Simulation summary

TPSS predicts that rhombohedral AlBiLaO6Ti (space group R3) (remark: doubtful: it includes the strain energy of another functional's geometry) has a formation energy from the elements of -2.7 eV per atom. DFT (LDA) predicts that tetragonal SbSiTa (space group P4/nmm) has a formation energy from the elements of -0.4 eV per atom. DFT (r2SCAN) predicts that AlB2-type TaB2 (space group P6/mmm) has a formation energy from the elements of -0.7 eV per atom. When it is measured, the formation enthalpy is -52 kcal/mol (hexagonal). DFT-PBEsol gives half-Heusler NbFeBi (space group F-43m) a formation energy from the elements of 0.0 eV per atom. DFT (r2SCAN) gives tetragonal AlAs7Ga6 (space group I-4m2) a formation energy from the elements of -0.5 eV per atom. SevenNet-0 (machine-learned potential) gives monoclinic AlC3NSn3 (space group Pm) a formation energy from the elements of 0.4 eV per atom. PET-OMat-S (machine-learned potential) gives Eu2CdBi2 (space group Cmc21) a formation energy from the elements of -0.7 eV per atom. r2SCAN+D3(BJ)-ATM predicts that InAlO3 (space group R-3) has a formation energy from the elements of -2.6 eV per atom. optPBE-vdW predicts that orthorhombic B4PtTi3 (space group Pmmm) has a formation energy from the elements of -1.0 eV per atom. DFT (r2SCAN) gives HgZn4Se2Te3 (space group R3m) a formation energy from the elements of -0.6 eV per atom. DFT (r2SCAN) gives tetragonal Ag2CuSbSe4 (space group I-42m) a formation energy from the elements of -0.2 eV per atom. TPSS predicts that tetragonal Cu6PtZn (space group P4/mmm) (remark: doubtful: it includes the strain energy of another functional's geometry) has a formation energy from the elements of -0.1 eV per atom.